Calculated properties

wurtzite GaN with B on 16.7% of the cation sites, (0001) film at -3% biaxial strain, one quasi-random Ga40B8N48 cell; r2SCAN+rVV10; effective coordination number around Ga 4.0; mean bond length at Ga sites 1.906 Å; effective coordination number around B 3.8; mean bond length at B sites 1.594 Å; effective coordination number around N 3.3; mean bond length at N sites 1.798 Å
wurtzite GaN co-doped with Zn (16.7% of cation sites) and Hf (16.7% of cation sites), (0001) film at 0% biaxial strain, one quasi-random Ga32Zn8Hf8N48 cell; r2SCAN+rVV10; effective coordination number around Ga 3.9; mean bond length at Ga sites 1.951 Å; effective coordination number around Zn 3.9; mean bond length at Zn sites 2.034 Å; effective coordination number around Hf 4.0; mean bond length at Hf sites 2.043 Å
cubic rocksalt (B1) GaN with lithium and niobium substituting 12.5% and 12.5% of the cations, respectively, stress-free, one quasi-random Ga36Li6Nb6N48 cell; r2SCAN+rVV10; effective coordination number around Ga 5.7; mean bond length at Ga sites 2.097 Å; effective coordination number around Nb 5.2; mean bond length at Nb sites 2.066 Å; effective coordination number around Li 5.8; mean bond length at Li sites 2.211 Å
Hf0.5Zr0.5O2:(Ga,Ta) in the polar Pca2₁ phase, on 3.12% and 3.12% of cation sites respectively, stress-free, one quasi-random Hf15Zr15GaTaO64 cell; r2SCAN+rVV10; effective coordination number around Ga 5.5; mean bond length at Ga sites 2.023 Å; effective coordination number around Hf 6.7; mean bond length at Hf sites 2.129 Å; effective coordination number around Zr 6.7; mean bond length at Zr sites 2.142 Å